At the r2SCAN+rVV10 level, a top Hf atom (originally bonded to 4 O and 3 Cl) carrying 1 dmae (the surface has 1 Cl fewer; dmae = 2-dimethylaminoethoxide) on chlorinated monoclinic HfO2(-111), with 9.2 Cl per nm² (1.31 nm² cell) (remark: includes the strain of a crowded layer) shows a q_Bader(Hf) of 2.53 e, a total ligand charge from Bader analysis of -0.57 e, a Hf atom outward displacement of 3.36 Å, a length of the shortest bond between Hf and a surface atom of 2.46 Å and a number of surface bonds retained by the Hf atom of 2.